DFT results

clean W(110) vs. amorphous SiO$_{2}$ with 4.1 OH/nm², initial uptake of isopropoxodimethylaluminium after the inhibitor aniline (100 Pa; a full layer wherever it stays), precursor at 10 Pa | transition-state theory on rev-vdW-DF2//r²SCAN+rVV10 (no better than guessing on published processes) (remark: this method missed its lab check on sticking probabilities; first steps on ideal surfaces, not a film's selectivity; one patch of a glass that a learned potential made; the limits are for a further step that takes 1 s or no time; the reference surface relaxed to a lower form; the slab has a lower form; this approach missed its lab check on selectivity; uptake on SiO2 may be too high; uptake on W(110) is rough) | lower limit of log10 of the uptake rate on W(110) over that on SiO2 (150 °C) -1.5 | lower limit of log10 of the uptake rate on W(110) over that on SiO2 (250 °C) -5.1 | lower limit of log10 of the uptake rate on W(110) over that on SiO2 (350 °C) -7.4 | upper limit of log10 of the uptake rate on W(110) over that on SiO2 (150 °C) 0.0 | upper limit of log10 of the uptake rate on W(110) over that on SiO2 (250 °C) 0.0 | upper limit of log10 of the uptake rate on W(110) over that on SiO2 (350 °C) 0.0